Computed values

crystal & symmetry & system & method & remark & electron band mass [m0] \\
\hline
NaAgCl2 & P-3m1 & -0.75% biaxial strain in the (0001) plane & LDA & - & 0.37 \\
chalcopyrite InLiS₂ & - & - & PBEsol & - & 0.30 \\
monoclinic HgCd₂MgTe₄ & No. 8 & - & PBE+D3(BJ) & - & 0.07 \\
monoclinic GaInS₃ & No. 12 & - & PBEsol & doubtful: the gap is so narrow that the bands may be inverted & 0.08 \\